Q: What does r2SCAN meta-GGA give for an In atom (neighbours O at 2.08, 2.13, 2.16, 2.20 and 2.23 Å; nearest metal In at 3.08 Å; 4.96 Å from the defect) at an O vacancy holding one H (charge 0; as H on metal; the missing O was bonded to 3 In; nearest metals In at 2.1 Å, In at 2.5 Å, In at 2.5 Å, In at 3.3 Å and In at 3.6 Å) in amorphous In₂O₃ (remark: not checked against measurements; a learned potential made the glass; it may ionize in a larger cell; this method's Ga and In couplings were 30 to 70% too small in two measured radicals; the isotropic part lacks core polarization; this form is never the stable one in HSE06)?
A: The isotropic ¹¹⁵In hyperfine coupling is 107 MHz, the principal ¹¹⁵In hyperfine value (smallest in size) is 104 MHz, the principal ¹¹⁵In hyperfine value (middle in size) is 105 MHz and the principal ¹¹⁵In hyperfine value (largest in size) is 113 MHz.

Q: What does HSE06 on r²SCAN geometries give for an In atom (neighbours O at 2.13, 2.19, 2.22, 2.22, 2.39 and 2.53 Å; nearest metal Zn at 2.92 Å; 4.74 Å from the defect) at interstitial H (charge 0; as H on metal; nearest metals Zn at 1.7 Å, Ga at 2.0 Å, In at 2.9 Å, In at 3.0 Å and Ga at 3.2 Å) in a-In–Ga–Zn–O with cation ratio In:Ga:Zn = 2:1:2 (remark: a learned potential made the glass; the structure isn't a minimum in HSE06; this method's Ga and In couplings were 30 to 70% too small in two measured radicals; the isotropic part lacks core polarization; this form is never the stable one in HSE06)?
A: The isotropic ¹¹⁵In hyperfine coupling is -42.3 MHz, the principal ¹¹⁵In hyperfine value (smallest in size) is -38.1 MHz, the principal ¹¹⁵In hyperfine value (middle in size) is -44.3 MHz and the principal ¹¹⁵In hyperfine value (largest in size) is -44.6 MHz.

Task: estimate the r2SCAN meta-GGA result for an In atom (neighbours O at 2.11, 2.11, 2.12, 2.14 and 2.22 Å; nearest metal In at 3.25 Å; 2.69 Å from the defect) at interstitial H (charge 0; as H on metal; nearest metals Zn at 1.7 Å, In at 2.5 Å, In at 2.7 Å, Zn at 2.9 Å and In at 3.1 Å) in a-In–Ga–Zn–O with cation ratio In:Ga:Zn = 4:1:1 (remark: a learned potential made the glass; the structure isn't a minimum in HSE06; this method's Ga and In couplings were 30 to 70% too small in two measured radicals; the isotropic part lacks core polarization; this form is never the stable one in HSE06).
Answer: isotropic ¹¹⁵In hyperfine coupling -68.1 MHz, principal ¹¹⁵In hyperfine value (smallest in size) -66.2 MHz, principal ¹¹⁵In hyperfine value (middle in size) -67.6 MHz and principal ¹¹⁵In hyperfine value (largest in size) -70.6 MHz

Q: What does HSE06 on r²SCAN geometries give for an In atom (neighbours O at 2.04, 2.09, 2.10, 2.18 and 2.26 Å; nearest metal In at 3.13 Å; 4.93 Å from the defect) at an O vacancy (charge +1; the missing O was bonded to 2 Ga and 1 Zn; nearest metals Ga at 1.8 Å, Ga at 2.0 Å, Zn at 2.5 Å, Zn at 3.1 Å and In at 3.3 Å) in amorphous InGaZnO₄ cooled from the melt at 270 K/ps (remark: not checked against measurements; a learned potential made the glass; this method's Ga and In couplings were 30 to 70% too small in two measured radicals; the isotropic part lacks core polarization; this form is never the stable one in HSE06)?
A: The isotropic ¹¹⁵In hyperfine coupling is 67.7 MHz, the principal ¹¹⁵In hyperfine value (smallest in size) is 65.1 MHz, the principal ¹¹⁵In hyperfine value (middle in size) is 65.4 MHz and the principal ¹¹⁵In hyperfine value (largest in size) is 72.8 MHz.

Task: estimate the LAK on r²SCAN geometries result for an In atom (neighbours O at 2.08, 2.13 and 2.13 Å; nearest metal Ga at 3.01 Å; 1.65 Å from the defect) with the most spin in its sphere at an O vacancy (charge +1; the missing O was bonded to 2 In, 1 Ga and 1 Zn; nearest metals In at 1.7 Å, Ga at 1.8 Å, Zn at 2.6 Å, In at 2.6 Å and Ga at 3.7 Å) in a-In–Ga–Zn–O with cation ratio In:Ga:Zn = 1:3:2 (remark: not checked against measurements; a learned potential made the glass; the isotropic part lacks core polarization; this form is never the stable one in HSE06).
Answer: isotropic ¹¹⁵In hyperfine coupling 2971 MHz, principal ¹¹⁵In hyperfine value (smallest in size) 2872 MHz, principal ¹¹⁵In hyperfine value (middle in size) 2878 MHz and principal ¹¹⁵In hyperfine value (largest in size) 3163 MHz

Q: What does r2SCAN meta-GGA give for an In atom (neighbours O at 2.08, 2.10, 2.13, 2.15 and 2.26 Å; nearest metal Ga at 3.10 Å; 6.3 Å from the defect) at an O vacancy holding one H (charge 0; as H on metal; the missing O was bonded to 3 Ga; nearest metals Ga at 1.8 Å, Ga at 2.0 Å, Ga at 2.3 Å, In at 2.9 Å and Zn at 3.1 Å) in a-In–Ga–Zn–O with cation ratio In:Ga:Zn = 1:4:1 (remark: not checked against measurements; a learned potential made the glass; the structure isn't a minimum in HSE06; this method's Ga and In couplings were 30 to 70% too small in two measured radicals; the isotropic part lacks core polarization; this form is never the stable one in HSE06)?
A: The isotropic ¹¹⁵In hyperfine coupling is 55.3 MHz, the principal ¹¹⁵In hyperfine value (smallest in size) is 53.8 MHz, the principal ¹¹⁵In hyperfine value (middle in size) is 54.0 MHz and the principal ¹¹⁵In hyperfine value (largest in size) is 58.1 MHz.

Q: What does HSE06 on r²SCAN geometries give for an In atom (neighbours O at 2.05, 2.13, 2.15, 2.15 and 2.20 Å; nearest metal Zn at 2.93 Å; 3.23 Å from the defect) at an O vacancy holding two H (charge +1; as two H on metals; the missing O was bonded to 1 In and 3 Zn; nearest metals Zn at 1.7 Å, In at 1.9 Å, Zn at 2.2 Å, Zn at 2.7 Å and In at 3.2 Å) in amorphous InZnO_x (In/Zn = 1/2) (remark: a learned potential made the glass; this method's Ga and In couplings were 30 to 70% too small in two measured radicals; the isotropic part lacks core polarization; this form is never the stable one in HSE06)?
A: The isotropic ¹¹⁵In hyperfine coupling is -24.8 MHz, the principal ¹¹⁵In hyperfine value (smallest in size) is -23.4 MHz, the principal ¹¹⁵In hyperfine value (middle in size) is -24.9 MHz and the principal ¹¹⁵In hyperfine value (largest in size) is -26.0 MHz.

Q: What does HSE06 on r²SCAN geometries give for an In atom (neighbours O at 2.04, 2.09, 2.20, 2.21 and 2.27 Å; nearest metal Ga at 3.01 Å; 4.7 Å from the defect) at interstitial H (charge 0; as H on metal; nearest metals Zn at 1.7 Å, Ga at 2.5 Å, In at 2.8 Å, Ga at 2.9 Å and In at 2.9 Å) in amorphous In-Ga-Zn oxide (In:Ga:Zn = 3:2:1) (remark: a learned potential made the glass; this method's Ga and In couplings were 30 to 70% too small in two measured radicals; the isotropic part lacks core polarization; this form is never the stable one in HSE06)?
A: The isotropic ¹¹⁵In hyperfine coupling is 25.7 MHz, the principal ¹¹⁵In hyperfine value (smallest in size) is 23.6 MHz, the principal ¹¹⁵In hyperfine value (middle in size) is 23.7 MHz and the principal ¹¹⁵In hyperfine value (largest in size) is 29.8 MHz.